First-principles data

* pristine InP(110), N atom (in H3N2; bonded to 2 H and N, and to In of the surface) of the adsorbed product of the step N2H4 → NHNH2* + H* (N2H4 dissociates at a bond to H), coverage = 0.68/nm2: r²SCAN+rVV10 (remark: the product may have lower forms) shortest N–H bond length 1.02 Å, maximum N–H bond length 1.03 Å, d(N–N) 1.46 Å, length of the N-In bond to the substrate 2.39 Å, z − z(top heavy atom of the adsorbate-free surface) 1.2 Å